We ran the study of a defect (r2SCAN, along one configuration coordinate) on a substitutional P impurity at the S site in silver thioarsenate (Pmn2₁) and found that its defect's Huang-Rhys factor is 7.8 and its room-temperature width of the acceptor's emission band is 0.28 eV. When a substitutional P impurity at the S site in RbZn₃GaS₅ (rubidium zinc gallium sulfide) (P222₁) is calculated with the study of a defect (r2SCAN, along one configuration coordinate), the defect's Huang-Rhys factor is 26.4. When N on O's site in HfZrO4 (P21) is calculated with the study of a defect (r2SCAN, along one configuration coordinate), the defect's Huang-Rhys factor is 19.6 and the room-temperature width of the acceptor's emission band is 0.64 eV. When a substitutional N impurity at the O site in coesite (silica) is calculated with the study of a defect (r2SCAN, along one configuration coordinate), the defect's Huang-Rhys factor is 11.9 and the room-temperature width of the acceptor's emission band is 0.84 eV. When a substitutional Al impurity at the Si site in silicon triboride (Imma) is calculated with the study of a defect (r2SCAN, along one configuration coordinate), the defect's Huang-Rhys factor is 2.1 and the room-temperature width of the acceptor's emission band is 0.32 eV. We ran the study of a defect (r2SCAN, along one configuration coordinate) on Ni on Cu's site in CuMgBeAlS4 (I-4) and found that its defect's Huang-Rhys factor is 5.9 and its room-temperature width of the acceptor's emission band is 0.32 eV. We ran the study of a defect (r2SCAN+rVV10, along one configuration coordinate) on a substitutional Pd impurity at the Ag site in Sn₇HfMg₈Ag₈K₈O₃₂ (P1) and found that its defect's Huang-Rhys factor is 4.0 and its room-temperature width of the acceptor's emission band is 0.36 eV. When P on S's site in (As4S5)(S8)3 (P1) is calculated with the study of a defect (r2SCAN+rVV10, along one configuration coordinate), the defect's Huang-Rhys factor is 28.1 and the room-temperature width of the acceptor's emission band is 0.37 eV. When C on N's site in W(N3)6 (P-3) is calculated with the study of a defect (r2SCAN+rVV10, along one configuration coordinate), the defect's Huang-Rhys factor is 10.6 and the room-temperature width of the acceptor's emission band is 0.45 eV. We ran the study of a defect (r2SCAN+rVV10, along one configuration coordinate) on a substitutional As impurity at the Se site in ordered BeTe₀.₅Se₀.₅ (Cmmm) and found that its defect's Huang-Rhys factor is 5.2 and its room-temperature width of the acceptor's emission band is 0.32 eV. We ran the study of a defect (r2SCAN, along one configuration coordinate) on a substitutional Pd impurity at the Ag site in AgPS (Pnma) and found that its defect's Huang-Rhys factor is 4.7 and its room-temperature width of the acceptor's emission band is 0.23 eV. When a substitutional Au impurity at the Hg site in Ag₂HgSnS₄ (silver mercury tin sulfide) (Pmn2₁) is calculated with the study of a defect (r2SCAN+rVV10, along one configuration coordinate), the defect's Huang-Rhys factor is 14.1 and the room-temperature width of the acceptor's emission band is 0.23 eV. We ran the study of a defect (r2SCAN+rVV10, along one configuration coordinate) on a substitutional S impurity at the Cl site in AlPaCl₈ (aluminum protactinium chloride) (I4̄) and found that its defect's Huang-Rhys factor is 25.1.